We ran r²SCAN+rVV10 on YMnInSe3 (Cmcm) and found that its EFG V$_{zz}$ (In) is 1.82 ×10²¹ V/m², its In quadrupolar asymmetry parameter η$_{Q}$ is 0.09, its magnitude of e²qQ/h at the In site is 34.0 MHz and its position of the highest-frequency peak in the indium NQR spectrum is 5.66 MHz.

We ran r²SCAN on NaCuC2 (P4/mmm) and found that its EFG V$_{zz}$ (Na) is 1.87 ×10²¹ V/m², its Na quadrupolar asymmetry parameter η$_{Q}$ is 0.00, its magnitude of e²qQ/h at the Na site is 4.69 MHz, its position of the highest-frequency peak in the sodium NQR spectrum is 2.35 MHz, its EFG V$_{zz}$ (Cu) is -18.2 ×10²¹ V/m² and its Cu quadrupolar asymmetry parameter η$_{Q}$ is 0.00.

We ran r²SCAN on Rh6IrPd (C2/m) and found that its EFG V$_{zz}$ (Pd) is 0.65 ×10²¹ V/m², its Pd quadrupolar asymmetry parameter η$_{Q}$ is 0.56, its magnitude of e²qQ/h at the Pd site is 10.5 MHz and its position of the highest-frequency peak in the palladium NQR spectrum is 2.97 MHz.

We ran r²SCAN on LiSr$_{2}$Co$_{2}$N$_{3}$ (C2/c, no. 15) and found that its EFG V$_{zz}$ (Li) is -0.50 ×10²¹ V/m², its Li quadrupolar asymmetry parameter η$_{Q}$ is 0.01, its magnitude of e²qQ/h at the Li site is 0.484 MHz, its position of the highest-frequency peak in the lithium NQR spectrum is 0.242 MHz, its EFG V$_{zz}$ (Sr) is -5.22 ×10²¹ V/m² and its Sr quadrupolar asymmetry parameter η$_{Q}$ is 0.65.

When Ni2RuZnN (P4/mmm) is calculated with r²SCAN, the EFG V$_{zz}$ (Ni) is 6.90 ×10²¹ V/m², the Ni quadrupolar asymmetry parameter η$_{Q}$ is 0.89, the magnitude of e²qQ/h at the Ni site is 27.0 MHz, the position of the highest-frequency peak in the nickel NQR spectrum is 15.2 MHz, the EFG V$_{zz}$ (Ru) is 0.70 ×10²¹ V/m² and the Ru quadrupolar asymmetry parameter η$_{Q}$ is 0.00.

When C$_{14}$H$_{15}$BrN$_{2}$O (P2$_{1}$, no. 4) is calculated with r²SCAN+rVV10, the EFG V$_{zz}$ (O) is 16.4 ×10²¹ V/m², the O quadrupolar asymmetry parameter η$_{Q}$ is 0.92, the magnitude of e²qQ/h at the O site is 10.1 MHz, the position of the highest-frequency peak in the oxygen NQR spectrum is 2.72 MHz, the EFG V$_{zz}$ (Br) is 73.8 ×10²¹ V/m² and the Br quadrupolar asymmetry parameter η$_{Q}$ is 0.05.

We ran r²SCAN+rVV10 on CH$_{5}$FO$_{4}$PSc (P2$_{1}$2$_{1}$2$_{1}$, no. 19) and found that its EFG V$_{zz}$ (P) is -3.00 ×10²¹ V/m², its P quadrupolar asymmetry parameter η$_{Q}$ is 0.34, its EFG V$_{zz}$ (F) is 3.85 ×10²¹ V/m² and its F quadrupolar asymmetry parameter η$_{Q}$ is 0.49.

We ran r²SCAN+rVV10 on Rb2OsI2Br4 (Fmmm) and found that its EFG V$_{zz}$ (Rb) is 1.11 ×10²¹ V/m², its Rb quadrupolar asymmetry parameter η$_{Q}$ is 0.95, its magnitude of e²qQ/h at the Rb site is 3.57 MHz, its position of the highest-frequency peak in the rubidium NQR spectrum is 2.03 MHz, its EFG V$_{zz}$ (I) is 55.8 ×10²¹ V/m² and its I quadrupolar asymmetry parameter η$_{Q}$ is 0.22.

When strontium hexaluminate (P6$_{3}$mc, no. 186) is calculated with r²SCAN, the EFG V$_{zz}$ (Sr) is -1.56 ×10²¹ V/m², the Sr quadrupolar asymmetry parameter η$_{Q}$ is 0.00, the magnitude of e²qQ/h at the Sr site is 11.5 MHz and the position of the highest-frequency peak in the strontium NQR spectrum is 1.92 MHz.

We ran r²SCAN on Sr$_{2}$AgNpO$_{6}$ (C2/m, no. 12) and found that its EFG V$_{zz}$ (Ag) is 2.90 ×10²¹ V/m², its Ag quadrupolar asymmetry parameter η$_{Q}$ is 0.69, its EFG V$_{zz}$ (Sr) is -4.59 ×10²¹ V/m², its Sr quadrupolar asymmetry parameter η$_{Q}$ is 0.25, its magnitude of e²qQ/h at the Sr site is 33.9 MHz and its position of the highest-frequency peak in the strontium NQR spectrum is 5.62 MHz.

We ran r²SCAN+rVV10 on Ba6BiSe2At3 (C2/m) and found that its EFG V$_{zz}$ (Bi) is 6.98 ×10²¹ V/m², its Bi quadrupolar asymmetry parameter η$_{Q}$ is 0.07, its magnitude of e²qQ/h at the Bi site is 71.2 MHz, its position of the highest-frequency peak in the bismuth NQR spectrum is 11.9 MHz, its EFG V$_{zz}$ (Se) is 1.94 ×10²¹ V/m² and its Se quadrupolar asymmetry parameter η$_{Q}$ is 0.08.

When andalusite (Al$_{2}$SiO$_{5}$) is calculated with r²SCAN, the EFG V$_{zz}$ (Si) is 1.83 ×10²¹ V/m² and the Si quadrupolar asymmetry parameter η$_{Q}$ is 0.52.